Simulation summary

ωB97M-V//ωB97X-D3(BJ) run on gaseous Fe(CO)2(PH3), name: dicarbonyl(phosphine)iron (remark: not checked against measurements; a ground state's spin is unsure) finished: AIE = 5.91 eV
r²SCAN+rVV10//rev-vdW-DF2 run on dissociation step *CH₃NH₂ → *CH₃ + *NH₂ on the (101̄1) facet of Ru (remark: not checked against measurements) finished: ΔE_r (each adsorbed species calculated separately) = -0.98 eV
HSE06 on r²SCAN geometries run on amorphous multicomponent oxide with In, Ga and Zn cations in a mole ratio of 5:1:3, O atom (bonded to 1 In, 1 Ga and 1 Zn; 3.30 Å from the defect) at an O vacancy (charge +2; the missing O was bonded to 2 In, 1 Ga and 1 Zn; nearest metals In at 2.3 Å, In at 2.3 Å, Zn at 2.5 Å, Ga at 2.9 Å and In at 3.3 Å) (remark: such values missed their lab check; a learned potential made the glass; the structure isn't a minimum in HSE06; includes a lasting rearrangement of the glass) finished: ¹⁷O quadrupole coupling C_Q (eQV_zz/h) = 5.08 MHz
HSE06 on r²SCAN geometries run on amorphous In-Ga-Zn oxide (In:Ga:Zn = 2:1:3), O atom (bonded to 3 In and 2 Zn; 3.70 Å from the defect) at interstitial H (charge -1; as a hydroxyl; nearest metals Zn at 2.5 Å, Zn at 2.6 Å, In at 2.7 Å, In at 2.9 Å and Zn at 2.9 Å) (remark: such values missed their lab check; a learned potential made the glass; it may ionize in a larger cell; metals trap two of the electrons, and in HSE06 such forms are almost never as stable as charge +1) finished: ¹⁷O quadrupole coupling C_Q (eQV_zz/h) = 1.22 MHz
r²SCAN+rVV10 run on bare (110) face of NiAl, surface Al atom (bonded to 6 Ni and 4 Al, and to Cl of the adsorbate; 0.1 Å above the adsorbate-free surface's top heavy atom; one of 2 alike) beside reacted SiCl4 (split into Cl3Si (on Al and Ni) and Cl (on Al and Ni)), adsorbed at an areal density of 1.08/nm² (remark: other products may be lower) finished: smallest bond length d(Al–Ni) = 2.45 Å, longest Al–Ni bond length = 2.59 Å, minimum Al–Al bond length = 2.88 Å, longest Al-Al bond distance = 3.00 Å, bond length between surface Al and adsorbate Cl = 2.61 Å
rev-vdW-DF2 run on CH₂OH* on Si-terminated t-MoSi₂(112) finished: d_min(C–Si), adsorbate C to surface Si = 1.93 Å, r_max(C–H), adsorbate-internal bonds = 1.11 Å, length of the C–O bond in the adsorbed state = 1.42 Å, length of the O–H bond in the adsorbed state = 0.98 Å
PBE0-D3(BJ)//ωB97X-D3(BJ) run on gas-phase dissociative electron attachment e⁻ + Nb(NtBu)Br → NbBr + NtBu⁻ (remark: not checked against measurements) finished: thermochemical threshold E_th(0 K) = 5.07 eV
r²SCAN on r²SCAN+rVV10 geometries run on Si(100)-(2×1), with one H on each dimer atom, surface Si atom (bonded to H and 2 Si, and to C of the adsorbate; 0.1 Å above the adsorbate-free surface's top heavy atom) beside reacted CF3COOH (inserted into a surface Si-Si bond), coverage 0.85 per nm² (remark: other products may be lower) finished: Bader atomic charge q(Si) in the electronic ground state = 1.13 e, q_Bader(Si) with the core hole (hole charge included) = -0.03 e
PBE0-D3(BJ)//ωB97X-D3(BJ) run on gas-phase dissociation MeSO3H → CH3SO3 + H, parent molecule: methanesulfonic acid (remark: not checked against measurements) finished: bond dissociation energy (BDE) at 0 K = 4.36 eV
DD-RSH-CAM run on ordered Hf₀.₅Zr₀.₅O₂ [#65], F(O) center, site 4g, first coordination shell of 1 Hf and 2 Zr, d_avg = 2.10 Å (remark: a lower state may be missing; a further charge may be stable; this method missed its lab check) finished: max. stable charge state q = 1 e
HSE06 on r²SCAN geometries run on amorphous InGaZnO4 of low density (5.24 g/cm³), O atom (bonded to 2 In and 1 Ga; 3.11 Å from the defect) at an O vacancy (charge +2; the missing O was bonded to 1 In, 1 Ga and 2 Zn; nearest metals In at 2.3 Å, Zn at 2.4 Å, Zn at 2.5 Å, Ga at 2.8 Å and Zn at 3.4 Å) (remark: such values missed their lab check; a learned potential made the glass) finished: ¹⁷O quadrupole coupling C_Q (eQV_zz/h) = 6.37 MHz
optB88-vdW//rev-vdW-DF2 run on the reaction cyclo[CH(SiCl3)CHCHCHCH]* → (Cp)* + SiCl3* on Co/Si-terminated CoSi(100) (remark: the same calculation in rev-vdW-DF2 missed its lab check) finished: E_TS − E_IS, with the adsorbed reactant as initial state = 1.22 eV, energy of the activated complex relative to the reactant in the gas phase = -0.37 eV
DD-RSH-CAM run on HfO₂ (hafnium oxide) [#137], H(O) center finished: nearest-neighbour distance d_NN of H (neighbour: O), charge +3 = 0.96 Å, Δr(H) from the lattice site, q = +3 = 2.00 Å, nearest-neighbour distance d_NN of H (neighbour: Hf), charge +1 = 2.06 Å, Δr(H) from the lattice site, q = +1 = 0.19 Å
PBEsol ΔSCF on r²SCAN+rVV10 geometries run on adsorbate-free Rh (111) facet, C atom (bonded to O and 2 C, and to Rh of the surface; C-O 1.36 Å, C-C 1.47 to 1.51 Å, C-surface Rh 2.16 Å) of intact adsorbed acetylacetone (enol), adsorbed at an areal density of 1.01/nm² (remark: not checked against measurements) finished: core-level C 1s binding-energy shift (relative to C bonded to O and 2 C in gaseous Hacac, 1.25, 1.43 and 1.50 Å from its heavy neighbours, after adding the adsorbate-free surface's work function) = -2.24 eV
HSE06 on r²SCAN geometries run on amorphous In-Ga-Zn oxide (In:Ga:Zn = 1:1:4), O atom (neighbours Ga at 1.83 Å (which has 3 O), Zn at 1.90 Å (4 O), Zn at 2.02 Å (5 O); 2.44 Å from the defect) at an O vacancy holding one H (charge -1; as H on metal; the missing O was bonded to 2 Ga and 1 Zn; nearest metals Ga at 1.8 Å, Zn at 1.9 Å, Ga at 2.7 Å, Ga at 3.1 Å and Ga at 3.4 Å) (remark: such values missed their lab check; a learned potential made the glass; it may ionize in a larger cell; metals trap two of the electrons, and in HSE06 such forms are almost never as stable as charge +1; the sign means little, as η is near 1) finished: ¹⁷O quadrupole coupling C_Q (eQV_zz/h) = 2.86 MHz, EFG asymmetry parameter η = 0.94
optB88-vdW//rev-vdW-DF2 run on Nb(CH₃)(ads) → Nb(CH₂)(ads) + H(ads) on Si-terminated NbSi₂(101̄2) (remark: the same calculation in rev-vdW-DF2 missed its lab check; the barrier may be too low, as DFT didn't follow the whole path) finished: E_TS − E_IS, with the adsorbed reactant as initial state = 1.19 eV
HSE06 hybrid DFT run on Si vacancy near the interface of SiO2 on 4H-SiC(11-20), 2.3 Å from interface 1, 4H-SiC side (remark: one site in one model; this method missed its lab check) finished: -2/-3 CTL referenced to the 4H-SiC VBM = 3.10 eV
r²SCAN ΔSCF on r²SCAN+rVV10 geometries run on bare (110) face of RuAl, Ni atom (bonded to 4 C, and to Al and 2 Ru of the surface) of intact adsorbed NiCp2, adsorbed at an areal density of 1.00/nm² (remark: its lab check passed, but had no case like this; partly dissociated, with a bond stretched by over 18%; its calibration, in a metal, may not carry over; less sure for a transition metal in a compound) finished: E_B(Ni 2p3/2) (E_F = 0, calibrated to one experimental line) = 852.43 eV
transition-state theory on optB88-vdW//r²SCAN+rVV10 run on bare (111) face of copper, reaction Hf(NMe2)4 → Hf(NMe2)3* + NMe2* (Hf(NMe2)4 = tetrakis(dimethylamido)hafnium) at a full inhibitor layer of pyridine (bound by pyridine → C5H4N* + ½ H2; 4.7 per nm²), 10 Pa gas pressure, 1.48 nm² cell (remark: not checked against measurements; from a constrained structure, not a true saddle; the inhibitors move aside, over an unknown barrier; with estimated vibrations) finished: log10(k/s⁻¹) from the adsorbed state at 250 °C = -31.5
LAK on r²SCAN geometries run on amorphous multicomponent oxide with In, Ga and Zn cations in a mole ratio of 5:1:6, O atom (bonded to 2 In and 2 Zn; 2.84 Å from the defect) at an O vacancy holding two H (charge +2; as one H on metal and a hydroxyl; the missing O was bonded to 3 In; nearest metals In at 2.0 Å, In at 2.3 Å, In at 2.6 Å, In at 2.9 Å and In at 3.3 Å) (remark: such values missed their lab check; a learned potential made the glass) finished: ¹⁷O quadrupole coupling C_Q (eQV_zz/h) = -1.57 MHz
r²SCAN ΔSCF run on amorphous Ga-Zn oxide (Ga:Zn = 1:5), Zn atom (neighbours O at 1.93, 1.99, 2.02 and 2.05 Å; nearest metal Zn at 2.96 Å; 2.33 Å from the defect) at interstitial H (charge +1; as a hydroxyl; nearest metals Zn at 2.3 Å, Zn at 2.4 Å, Zn at 2.5 Å, Zn at 2.7 Å and Zn at 2.7 Å) (remark: not checked against measurements; a learned potential made the glass; includes a lasting rearrangement of the glass; without the cell's charged background, about 0.2 eV higher per unit of positive charge) finished: Zn 2p XPS binding energy shift vs. the mean over Zn atoms in the defect-free film = 0.33 eV
PW6B95-D3(BJ)//ωB97X-D3(BJ) run on the gas-phase addition RuOF4 + HCl → Ru(OH)ClF4 (remark: not checked against measurements; spin-contaminated) finished: ΔH‡ (298 K, triplet path, vs. separated reactants) = 114.6 kJ mol⁻¹
r2SCAN meta-GGA run on N adatom on Si-terminated CoSi₂(111) (fluorite structure), one per surface cell, as-cut d_12 = 0.77 Å, second layer (Co), 147 Å² surface cell (remark: not checked against measurements) finished: share of surface-reflected electrons that conserve k∥ = 0.52, fraction of electrons reflected into a different band = 0.44
r2SCAN meta-GGA run on indium gallium oxide (amorphous, 1 In per 1 Ga), Ga atom (bonded to 4 O; 3.05 Å from the defect) at an O vacancy (charge 0; the missing O was bonded to 1 In and 2 Ga; nearest metals Ga at 1.6 Å, In at 1.6 Å, Ga at 2.7 Å, Ga at 3.0 Å and In at 3.2 Å) (remark: not checked against measurements; a learned potential made the glass; with the core hole its sign may differ) finished: Ga 1s binding energy shift in the initial-state approximation, relative to the Ga mean in the pristine film = -0.12 eV, initial-state Ga 1s core-level shift (CLS) from the same atom's binding energy in the pristine structure = -0.01 eV